First-principles data

Within r2SCAN, an extra W atom in ordinary-density amorphous SiO2 built by bond switching (charge +1, mean over cells) (remark: the glass is a bond-switching model) is found to have a Bader net charge q_B of W at the top of the migration barrier of 0.90 e, a total magnetic moment at the transition state of migration of 2 μ_B, a W nearest-neighbor distance at the top of the migration barrier of 1.90 angstrom and a distortion energy of the amorphous matrix at the saddle point for migration of 5.22 eV.

A W atom (in F5W; bonded to 5 F, and to 2 O of the surface) of reacted WF6 (split into F5W (on Al and O) and F (on Al)) on bare, unpassivated amorphous Al2O3 (coverage 0.90 per nm²) was studied in r2SCAN on r2SCAN+rVV10 geometries (remark: one small patch, and a learned potential made the glass; other products may be lower), where its ground-state partial charge on W from Bader analysis equals 3.29 e.

Mo on W's site next to a vacancy of S in 2H-WS2 (P63/mmc) (2H polytype, at the measured lattice, charge 0) was studied in r2SCAN, where its ⟨q_Bader⟩ over 2 W atoms at 2.5 Å from the defect centre equals 1.16 e, its ⟨q_Bader⟩ over 2 S atoms at 2.5 Å from the defect centre equals -0.68 e, its Bader charge of one S atom 2.6 Å from the defect center equals -0.67 e, its ⟨q_Bader⟩ over 2 S atoms at 3.3 Å from the defect centre equals -0.70 e, its ⟨q_Bader⟩ over 2 W atoms at 3.4 Å from the defect centre equals 1.35 e and its ⟨q_Bader⟩ over 2 S atoms at 3.4 Å from the defect centre equals -0.64 e.

Within r2SCAN, tungsten interstitial in hydrogenated SiCN glass, 39 at.% hydrogen (charge +3, mean over cells' lowest sites) (remark: the glass is a bond-switching model) is found to have a Q_B(W) of 1.72 e and a M_tot of 1.5 μ_B.

A surface W atom (bonded to O and 10 W, and to N of the adsorbate; 1.0 Å below the adsorbate-free surface's top heavy atom) beside the adsorbed product of the step SiH3(NiPr2) → SiH3* + NiPr2* on W(110), with half a layer of O in threefold hollows (2×1) (coverage 0.88 per nm²) was studied in r2SCAN on r2SCAN+rVV10 geometries (remark: the product may have lower forms), where its ground-state partial charge on W from Bader analysis equals 0.70 e and its W Bader charge (core-hole state, incl. hole charge) equals 0.17 e.

Within r2SCAN on r2SCAN+rVV10 geometries, a W atom (bonded to 6 F, and to N of the surface) of intact adsorbed WF6 on clean (10-10) surface of GaN (coverage 1.01 per nm²) (remark: partly dissociated, with a bond stretched by over 18%) is found to have a ground-state partial charge on W from Bader analysis of 3.21 e.

Within r2SCAN, a W atom (bonded to 2 O at 2.10 to 2.17 Å and 7 W at 2.64 to 3.19 Å; bonded to the added O; in the electrode's outer plane) at interstitial O (1.4 Å outside the electrode's outer plane) in a stack of amorphous Al2O3 between W(110) electrodes with 6.2 more O per nm² (remark: one small model of the interface; the stack has a lower, rebuilt form) is found to have a Bader partial charge q of tungsten (ground state) of 0.52 e.

W migration by the interstitial mechanism in NiSi2 (Fm-3m) was studied in r2SCAN, where its QTAIM (Bader) net atomic charge of W at the saddle point equals 0.07 e, its magnetic moment of W at the transition state equals 0.8 μ_B, its relaxation volume ΔV_rel at the transition state equals 25.1 Å^3, its minimum W-Si distance at the transition state equals 2.33 angstrom and its minimum W-Ni distance at the transition state equals 2.65 angstrom.

tungsten interstitial in amorphous Ga2O3 (charge +5, mean over cells) was studied in r2SCAN (remark: a learned potential made the glass; a saddle is unconfirmed; charge or spin leaves the guest in some cells), where its Bader net charge q_B of W at the top of the migration barrier equals 2.88 e, its total magnetic moment at the transition state of migration equals 1 μ_B, its W nearest-neighbor distance at the top of the migration barrier equals 1.76 angstrom and its distortion energy of the amorphous matrix at the saddle point for migration equals 17.97 eV.